As$_{2}$Se$_{3}$ glass, one CO2 molecule, at rest in the lowest-energy site of one cell, centered 2.96 Å from the nearest atom of the pristine glass, shortest contact O–As 3.15 Å by r²SCAN+rVV10 (remark: a learned potential made the glass) → harmonic wavenumber of the guest with the glass held still (7th highest mode) 80 cm-1, harmonic wavenumber of the guest with the glass held still (8th highest mode) 70 cm-1, harmonic wavenumber of the guest with the glass held still (9th highest mode) 40 cm-1